Computed values

Calculations on CaThN₂ (space group I4₁/amd, no. 141) with DFT (r2SCAN) yield an E_f of -1.64 eV per atom.

Calculations on Co₂(PO₄)Cl (space group I4₁/amd, no. 141) with r2SCAN+U+rVV10 yield an E_f of -1.69 eV per atom.

Calculations on YPt₄Al (space group Cmmm, no. 65) with DFT (r2SCAN) yield an E_f of -1.07 eV per atom.

With r2SCAN+rVV10, we obtain for LaTh₂H₆ (space group P-3m1, no. 164) an E_f of -0.65 eV per atom.